Computed values

Formula  System  Functional  Remark  log10 of the pseudo-first-order Eyring rate constant per bond in s⁻¹ at 80 °C and 1 mol/L etchant
the aqueous cleavage of the Si-O bond of Si(OH)2-O in the ring Si(OH)2O(SiH2O)2 (a cluster model of strained SiO2) by water (helped by NH3)  3 further explicit waters, etchant at 1 mol/L, associative path  r²SCAN-D4/SMD//B3LYP-D4  this method missed its lab check; the change with temperature is unreliable  5.0